{"formula": "hexagonal TlIn2RbSe4", "sg": "P-6m2", "case": "-2% biaxial strain in the (10-10) plane", "xc": "DFT (r2SCAN)", "total energy per atom referenced to zero strain [meV atom⁻¹]": 5.303, "mean biaxial stress (tension positive) [GPa]": -1.546}
{"formula": "tetragonal Al3PAs2", "sg": "I-4m2", "case": "+2% biaxial strain in the (001) plane", "xc": "hybrid DFT (HSE06)", "calculated direct band gap [eV]": 2.450}
{"formula": "monoclinic PbSn2Ca3Se6", "sg": "C2/m", "xc": "MS-PBEl", "E_mix (ref. CaPbSe2 and CaSnSe2, both P4/mmm) [meV atom⁻¹]": 0.702}
{"formula": "CoAlGe", "sg": "P4/nmm", "xc": "hybrid DFT (HSE06)", "density of states within about 0.4 eV of the Fermi energy [states/eV per atom]": 0.252, "spin polarization near EF [%]": 2.96, "largest atomic spin magnetic moment [μ_B]": 0.868}